Calculated properties

wurtzite CdSe, O at an interstitial site
functional: DD-RSH-CAM
remark: a lower state may be missing; this method missed its lab check
most positive stable charge state: 1 e
lowest stable charge state q: 0.00 e

two-atom system of uncharged K and Pd in free space, lowest electronic state found, relative to the separated-atom limit
functional: scalar-relativistic PBE0
remark: not checked against measurements
interatomic potential energy U(r) at r = 2 Å: 0.108 eV
interatomic potential energy U(r) at r = 2.2 Å: -0.654 eV

tetragonal Mo₅Si₃ (I4/mcm, No. 140), crystal structure from r2SCAN
functional: r2SCAN with spin–orbit coupling + Boltzmann transport with a constant relaxation time
remark: the same calculation in r2SCAN missed its lab check on Hall coefficients for a constant mean free path
ordinary low-field Hall coefficient R_H for B ∥ a at 295 K (negative for electrons): -1.30 ×10⁻¹⁰ m³/C
low-field ordinary R_H (295 K, H ∥ c): 2.26 ×10⁻¹⁰ m³/C
direction-averaged ordinary low-field Hall coefficient R_H at 295 K (negative for electrons): -0.112 ×10⁻¹⁰ m³/C

Σ31 (7-32)[11-2] symmetric tilt grain boundary in bcc W
functional: RPBE
remark: the same calculation in r2SCAN missed its lab check
grain boundary energy: 2.414 J/m2

the aqueous reaction H3PO4 + Y(OH)2(OYF(OH)(H2O))(H2O) → YF(OH)(OP(O)(OH)2)(H2O) + Y(OH)3(H2O), undissociated molecules at 1 mol/L in pure water, no explicit solvent
functional: ωB97M-V/C-PCM//B3LYP-D4
remark: checked against only a few measurements
reaction Gibbs energy Δ_rG at 25 °C: 18.2 kJ/mol

bare β-Si₃N₄ (0001) surface, C atom (bonded to 3 H and Al, and to Si of the surface; one of 2 alike) of intact adsorbed AlMe3, adsorbate coverage of 0.67 per nm²
functional: PBEsol ΔSCF on r2SCAN+rVV10 geometries
remark: not checked against measurements; the surface is metastable, as it has a lower form; at best metastable, as a reacted form is lower
C 1s BE shift from the vapor-phase AlMe3 value for C with bonds to 3 H and Al: 0.80 eV

gaseous BF⁺, doublet, cation of: boron monofluoride
functional: ωB97X-D3(BJ)
zero-point vibrational energy (ZPVE): 0.105 eV
harmonic vibrational frequency: 1700 1/cm

wurtzite AlN alloyed with La at 8.33% of the cation sites, (0001) film, in-plane biaxial strain -2%, a single quasi-random Al₄₄La₄N₄₈ configuration
functional: DFT (LDA)
remark: the same calculation in r2SCAN+rVV10 missed its lab check
electronic dielectric constant in the basal plane: 5.00
high-frequency dielectric constant parallel to the c axis: 5.22

MoSe₂/WSe₂/WSe₂ trilayer with AbA CaC AcA stacking (bottom to top), stacking written from the bottom layer up, anion sites capitalized, lattice mismatch fully accommodated by strain
functional: rev-vdW-DF2
remark: not checked against measurements
valence band edge referenced to the upper vacuum level: -5.141 eV
CB edge position vs. top vacuum level: -4.044 eV

decomposition of adsorbed CHCHCCO to adsorbed CHCHC and adsorbed CO on the Ir(111) surface
functional: harmonic transition-state theory on optB88-vdW//rev-vdW-DF2
remark: the same calculation in rev-vdW-DF2 missed its lab check on barriers
log10 of the forward rate constant in s⁻¹ at 200 °C: 9.7
log10 of the forward rate constant in s⁻¹ at 300 °C: 10.3
log10 of the forward rate constant in s⁻¹ at 400 °C: 10.8
log10 of the reverse rate constant in s⁻¹ at 300 °C, per site at unit coverages: 1.8

Pb₂ZrTiO₆ (R3m, No. 160), Pb-site Hf, site 3a, first coordination shell 9 × O, average site–O distance 2.77 Å
functional: DD-RSH-CAM
remark: a lower state may be missing
PL band width W(300 K) for hole capture by the +1 state: 0.75 eV

bare θ-TaN(0001), ending in Ta, surface Ta atom (bonded to 3 N; level with the surface's top heavy atom; one of 12 alike)
functional: r2SCAN+rVV10
Ta-N bond distance: 2.24 Å

reactant complex of the gas-phase reaction MoCl5 + cyclo[NHSiH2NHSiH2] → Mo(cyclo[NSiH2NHSiH2])Cl4 + HCl, doublet; second reactant: a molecular model of a silazane ring of two Si; surface modeled: silicon nitride
functional: ωB97X-D3(BJ)
sum of Hirshfeld atomic charges Σq over the fragment from reactant 1: -0.10 e
excess of spin-up over spin-down electrons on the first reactant's atoms: 0.99

Mo((CH3)3CN)2(N(CH3)2) adsorbed on Mo(321)
functional: rev-vdW-DF2
q_ads (Bader): -1.31 e
adsorption-induced work function shift Δφ for a surface area of 1.67 nm² per adsorbate: -0.97 eV
highest harmonic wavenumber of the adsorbate: 3044 1/cm

amorphous In-Zn-O with In:Zn = 1:3, O atom (bonded to 2 In and 2 Zn; 3.07 Å from the defect) at an O vacancy (charge +2; the missing O was bonded to 2 In and 2 Zn; nearest metals In at 2.1 Å, Zn at 2.6 Å, Zn at 2.6 Å, In at 2.7 Å and Zn at 3.2 Å)
functional: HSE06 on r2SCAN geometries
remark: such values missed their lab check; a learned potential made the glass; includes a lasting rearrangement of the glass
¹⁷O quadrupolar coupling constant C_Q: 1.04 MHz

zinc-blende GaSb, Ga-site C, charge state +1, free-carrier scattering neglected
functional: PBEsol (partly with r2SCAN force constants) + T-matrix and Boltzmann transport
remark: the same calculation in r2SCAN missed its lab check on dopants that give free carriers; the defect's scattering is probably a little low; the host's gap nearly or wholly closes in this functional; sensitive to a small gap between the defect's levels
lattice contribution to the thermal conductivity at 300 K with 1 × 10¹⁷ defects per cm³: 29.9 W m-1 K-1
phonon heat conductivity for 1 × 10¹⁸ defects per cubic centimetre at 300 K: 29.7 W m-1 K-1
lattice heat conductivity for 1 × 10¹⁹ defects per cubic centimeter at 300 K: 28.1 W m-1 K-1
lattice contribution to the thermal conductivity at 300 K with 1 × 10²⁰ defects per cm³: 20.6 W m-1 K-1
lattice thermal conductivity at 300 K for a defect concentration of 1 × 10²¹ cm⁻³: 10.6 W m-1 K-1

O vacancy near the interface of amorphous HfO₂ on monolayer WS₂, 2.1 Å from interface 1 in a-HfO₂, coordinated by 3 Hf
functional: r2SCAN+rVV10
remark: one site in one model; shallow levels aren't counted; a lower structure may be missing
thermodynamically stable charge state over the entire 1L-WS₂ band gap: 2 e

zinc-blende AlAs, As-site H, charge state 0, off-center H resembling a vacancy-interstitial pair, defect density 1e20 cm⁻³, RTA at 300 K
functional: r2SCAN + T-matrix and Boltzmann transport
remark: this method missed its lab check
phonon frequency at 50% cumulative lattice thermal conductivity: 1.4 THz
phonon mean free path at 50% cumulative thermal conductivity: 280 nm

ZnO (P63mc), Fe on Zn's site at the I1 stacking fault on (0001), charge +1
functional: DFT (r2SCAN)
m_Fe at the fault-plane nearest site: 4.02 Bohr magnetons
magnetic moment of Fe far from the fault: 4.02 Bohr magnetons

zircon-type HfSiO₄, O-site As
functional: G0W0@r2SCAN + r2SCAN relaxation energies
remark: the host's gap may be too narrow; not converged with the cell's size; not checked against measurements
(+/0) CTL above the VBM: 3.73 eV
(0/-) CTL above the VBM: 4.78 eV

dication [Hf(C₆H₆O₇)(H₂O)₅]²⁺ in water, dodecahedral, singlet, ligand bound by 1 alcohol OH and 2 carboxyl O, protonated at carboxyl O and coordinated alcohol O; ligand, in any protonation state: citrate
functional: ωB97M-V/SMD//B3LYP-D4 with no outer waters
IAO-derived charge on the hafnium atom: 1.80 e
intrinsic atomic orbital charge on the citrate ligand: -0.96 e
average IAO charge per water ligand: 0.23 e
q_IAO(most positive H): 0.455 e

the gas-phase reaction Ti(NHEt)(NMe2)3 → Ti(NMe2)3 + NHEt
functional: ωB97M-V//PBE0-D3(BJ)
remark: not checked against measurements; unsure, as CCSD(T) disagrees
DH_298 (bond dissociation enthalpy): 338.1 kJ/mol
ΔG_rxn at 298 K and 1 bar: 285 kJ/mol
ΔG_rxn at 500 K and 1 bar: 247 kJ/mol
ΔG_rxn at 700 K and 1 bar: 209 kJ/mol

two-atom system of uncharged Cl and Cs in free space, sign convention: + for a positive Cs end, state: lowest found
functional: scalar-relativistic r2SCAN
dipole moment at R = 0.25 Å: 2.79 D
dipole moment at R = 0.3 Å: 1.33 D
dipole moment at R = 0.35 Å: -4.79 D
dipole moment at R = 0.4 Å: -4.92 D
dipole moment at R = 0.45 Å: -5.03 D
dipole moment at R = 0.5 Å: -3.59 D

the gas-phase reaction SiH2(NMe2)2 + HF → SiHF(NMe2)2 + H2
functional: transition-state theory on PBE0-D3(BJ)
remark: not checked against measurements; the barrier from the reactants' complex may be much higher
log10(k′/s⁻¹), with k′ the pseudo-first-order rate constant at 100 Pa co-reactant and 200 °C: -7.9
log10(k′/s⁻¹), with k′ the pseudo-first-order rate constant at 100 Pa co-reactant and 300 °C: -6.2
log10(k′/s⁻¹), with k′ the pseudo-first-order rate constant at 100 Pa co-reactant and 400 °C: -4.9

the 180° domain wall on (010) in polar orthorhombic (Pca21) ZrO2, with the tetragonal pattern reversed and the polar layers in register, which is locally Pbca, strained across the polar axis by +3% along a and 0% along b
functional: r2SCAN+rVV10
remark: not checked against measurements
domain wall energy: 18.7 mJ/m²
wall-migration energy barrier for a single step of the entire wall, with O moving across the cation plane: 185.7 mJ/m²
field that removes the barrier for the whole wall to move at 0 K (with oxygen crossing the cation plane): 11 MV/cm
polarization step across the DW, with oxygen crossing the cation plane: 140.1 μC/cm2
expansion perpendicular to the domain wall: -6 pm

anatase TiO₂ co-doped with 1 La substituting for Ti and 1 interstitial H per 8 formula units, stress-free P1 structure, lowest-energy arrangement identified, parent anatase axes, a ≤ b
functional: DFT (LDA)
remark: the same calculation in PBEsol on the r2SCAN+rVV10 structure missed its lab check
aa component of the electronic dielectric tensor: 6.34
clamped-ion permittivity along the b axis: 5.94
high-frequency dielectric constant along c: 5.80

initially bare Si(100), with buckled dimers (p(2×2)), after adsorbing 13.5 Cl per nm², 1.18 nm² cell
functional: rev-vdW-DF2//r2SCAN+rVV10
remark: a rebuilt layer, which a real surface needn't reach; r2SCAN+rVV10 missed its lab check on level shifts
modification-induced vacuum level shift, measured against the potential deep inside the slab: 0.73 eV

the gas-phase dissociation In(vinyl)⁺ → In⁺ + C2H3
functional: ωB97M-V//ωB97X-D3(BJ)
remark: not checked against measurements
energy change on dissociation at 0 K: 0.83 eV

In₂O₃(111) (bixbyite, Ia-3, fluorinated surface, 3.4 F/nm²), reaction InH* + 2 F* → In vacancy + InHF2(g) at a top In atom (originally bonded to 3 O and 3 F), surface area of 1.78 nm² per cell
functional: RPBE//r2SCAN+rVV10
remark: not checked against measurements; a state may be metastable
E_des of the etch product: 2.65 eV

Ru(hfac)(CO)2 adsorbed on Ru(0001), hfac: hexafluoroacetylacetonate
functional: r2SCAN+rVV10//rev-vdW-DF2
remark: the same calculation in rev-vdW-DF2 missed its lab check
formation energy referenced to solid Ru and gas-phase CH₄, H₂O, HF and H₂: 10.97 eV

attack of HF(aq) that breaks the Si–N bond of Si(NHSiH₃)₂(NH₂)-NH₂ (a cluster representing silicon nitride), 3 extra explicit H2O, [etchant] = 1 M, associative alternative to the lowest pathway found
functional: PBE0-D3(BJ)/SMD//B3LYP-D4
remark: this method missed its lab check; ωB97M-V's Si-N barriers are far below those from measured etch rates
Gibbs free energy of activation ΔG‡ at 25 °C for the greatest climb from the reactants or any previously reached minimum: 26.7 kJ/mol

3C-SiC, C-site Ca, q = +3, S = 1/2, Ca displaced from the lattice site
functional: hybrid DFT (HSE06)
remark: from a small supercell, whose images affect the defect strongly
length of each of the 2 shortest Ca–Si contacts, counting neighbors of Ca and of its unrelaxed position: 2.41 Å
k_stretch(Ca–Si) for the 2 nearest Si neighbouring Ca or its starting site: 12.0 eV/Å²
length of each of the 4 shortest Ca–C contacts, counting neighbors of Ca and of its unrelaxed position: 2.53 Å
k_stretch(Ca–C) for the 4 nearest C neighbouring Ca or its starting site: 2.0 eV/Å²
Ca···Si contact distance for the 3rd to 4th closest of the Si atoms adjacent to Ca or to its site before relaxation: 2.72 Å
longitudinal spring constant between calcium and its 3rd through 4th nearest silicon atoms among the neighbors of its relaxed and initial positions: 6.3 eV/Å²